First-principles data

* Ru2CoCuAl2 (P4/mmm), (101) surface, 8.3 Å film: PBEsol work function 4.3 eV
* CsCo$_{2}$P$_{2}$(1 0 0) slab (#139), thickness t = 5.5 Å: LDA work function 3.5 eV
* MnPt3Cu (Cmcm), (110) surface, 7.6 Å film: HSE06 (remark: not the ground state) work function 4.8 eV
* Zr$_{3}$GaO(1 0 0) slab (#63), thickness t = 3.5 Å: HSE06 work function 3.5 eV